{"compound": "NaSr4GaAs2Te3", "space_group": "No. 66", "method": "r²SCAN+rVV10", "cell volume per atom [Å3/atom]": 31.6}
{"compound": "Ta2NbS6(20-1) slab", "space_group": "No. 12", "method": "rev-vdW-DF2", "work function φ [eV]": 5.58}
{"compound": "Mo3Co2Au3", "space_group": "No. 10", "method": "DFT (r2SCAN)", "cell volume per atom [Å3/atom]": 15.2}
{"compound": "Gd6Al9SiO23N", "space_group": "No. 5", "system": "site: Gd1", "method": "PBEsol, at the ground state's structure", "estimated depth of the Ce³⁺ 5d level below the conduction band edge [eV]": 0.57}